compound & symmetry & theory & result & measured \\
\hline
AgBiZnF$_{6}$ & #163 & r2SCAN shifted to the HSE06 gap & n$_{o}$(589 nm) 1.69; index of refraction for c-polarized light (589 nm) 1.64 & - \\
ZrTiCo$_{2}$Sb$_{2}$ & #6 & r2SCAN shifted to the HSE06 gap & index of refraction at 589 nm for light polarized perpendicular to the ab-plane 6.15; refractive index n$_{a}$ at 589 nm 6.26; refractive index along the b axis at 589 nm 6.27 & - \\
KVAsI$_{6}$ & #149 & r2SCAN+U+rVV10 shifted to the HSE06 gap & n$_{o}$(589 nm) 2.63; index of refraction for c-polarized light (589 nm) 2.45 & - \\
Cs(H$_{3}$PO$_{4}$)(H$_{2}$PO$_{4}$) & #14 & r2SCAN shifted to the HSE06 gap & n(589 nm) at 27° from the a axis 1.50; principal index of refraction at λ = 589 nm with vibration direction 20° from c 1.53; refractive index along the b axis at 589 nm 1.53 & - \\
K$_{2}$SrPbO$_{4}$ & #10 & r2SCAN shifted to the HSE06 gap & principal index of refraction at λ = 589 nm with vibration direction 37° from c 1.96; refractive index along the b axis at 589 nm 2.06; n(589 nm) at 19° from the a axis 2.10 & - \\
AgNiAuF$_{6}$ & #163 & r2SCAN+U shifted to the HSE06 gap & n$_{o}$(589 nm) 0.86; index of refraction for c-polarized light (589 nm) 0.16 & - \\
CdInVF$_{6}$ & #5 & r2SCAN+U shifted to the HSE06 gap & principal index of refraction at λ = 589 nm with vibration direction 38° from c 1.64; n(589 nm) at 38° from the a axis 1.66; refractive index along the b axis at 589 nm 1.66 & - \\
C$_{10}$H$_{12}$MnN$_{6}$O$_{2}$Se$_{2}$ & #14 & r2SCAN+rVV10 shifted to the HSE06 gap & RI at 589 nm (close to the ab-plane normal) 1.71; refractive index along the b axis at 589 nm 1.76; n(589 nm) at 4° from the a axis 1.80 & - \\
CdZnO$_{2}$ & #115 & r2SCAN shifted to the HSE06 gap & n$_{o}$(589 nm) 2.19; index of refraction for c-polarized light (589 nm) 2.34 & - \\
Cs$_{4}$RbCuO$_{2}$Se & #123 & r2SCAN+rVV10 shifted to the HSE06 gap & n$_{o}$(589 nm) 1.90; index of refraction for c-polarized light (589 nm) 1.93 & - \\
C$_{24}$H$_{16}$Cd$_{2}$N$_{14}$O$_{6}$ & #2 & r2SCAN+rVV10 shifted to the HSE06 gap & n(589 nm) at 41° from the a axis 1.63; principal index of refraction at λ = 589 nm with vibration direction 23° from c 2.06; real part of the refractive index at 589 nm with the electric field 43° off the b axis 2.22 & - \\
Rb3In3RuO8 & R-3m & r2SCAN shifted to the HSE06 gap & n$_{o}$(589 nm) 2.14; index of refraction for c-polarized light (589 nm) 1.96 & - \\
Na$_{4}$Pm$_{3}$SmS$_{8}$ & #166 & r2SCAN shifted to the HSE06 gap & n$_{o}$(589 nm) 2.41; index of refraction for c-polarized light (589 nm) 2.26 & - \\
alpha-Bi$_{2}$Mo$_{3}$O$_{12}$ & - & r2SCAN shifted to the HSE06 gap & refractive index along the b axis at 589 nm 2.32; index of refraction at 589 nm for light polarized perpendicular to the ab-plane 2.41; refractive index n$_{a}$ at 589 nm 2.47 & - \\
Ba$_{8}$Ga$_{10}$O$_{5}$(BO$_{3}$)$_{12}$ & #2 & r2SCAN shifted to the HSE06 gap & principal index of refraction at λ = 589 nm with vibration direction 48° from c 1.68; n(589 nm) at 31° from the a axis 1.71; real part of the refractive index at 589 nm with the electric field 11° off the b axis 1.73 & - \\
Cr$_{4}$OF$_{11}$ & #3 & r2SCAN+U shifted to the HSE06 gap & refractive index at 589 nm normal to the bc plane 1.67; refractive index along the b axis at 589 nm 1.68; index of refraction for c-polarized light (589 nm) 2.11 & - \\
BaBeTh$_{2}$N$_{4}$ & #63 & r2SCAN shifted to the HSE06 gap+SOC & refractive index n$_{a}$ at 589 nm 2.80; refractive index along the b axis at 589 nm 2.71; index of refraction for c-polarized light (589 nm) 2.65 & - \\
Cs$_{2}$LaTa$_{6}$O$_{3}$Br$_{15}$ & #163 & r2SCAN+rVV10 shifted to the HSE06 gap & n$_{o}$(589 nm) 2.49; index of refraction for c-polarized light (589 nm) 2.47 & - \\
monoclinic FeNbO$_{4}$ & #13 & r2SCAN+U shifted to the HSE06 gap & refractive index along the b axis at 589 nm 2.35; principal index of refraction at λ = 589 nm with vibration direction 5° from c 2.47; 589 nm index of refraction with vibration direction approximately normal to (100) 2.52 & - \\
Na6NpO6 & R-3 & r2SCAN shifted to the HSE06 gap & n$_{o}$(589 nm) 1.75; index of refraction for c-polarized light (589 nm) 1.77 & - \\
GaPaCl$_{5}$ & #15 & r2SCAN+rVV10 shifted to the HSE06 gap & principal index of refraction at λ = 589 nm with vibration direction 16° from c 1.77; refractive index along the b axis at 589 nm 1.82; n(589 nm) at 40° from the a axis 1.85 & - \\
Si & #17 & r2SCAN shifted to the HSE06 gap & refractive index n$_{a}$ at 589 nm 3.97; refractive index along the b axis at 589 nm 4.10; index of refraction for c-polarized light (589 nm) 4.02 & Si (Fd-3m): refractive index = 3.5 (at 1300 nm), refractive index = 3.4 (infrared) \\
Ba$_{3}$TeO$_{4}$Br$_{2}$ & #38 & r2SCAN+rVV10 shifted to the HSE06 gap & refractive index n$_{a}$ at 589 nm 1.97; refractive index along the b axis at 589 nm 1.96; index of refraction for c-polarized light (589 nm) 1.87 & - \\
KLiPb$_{2}$Br$_{6}$ & #146 & r2SCAN+rVV10 shifted to the HSE06 gap & n$_{o}$(589 nm) 2.14; index of refraction for c-polarized light (589 nm) 2.12 & - \\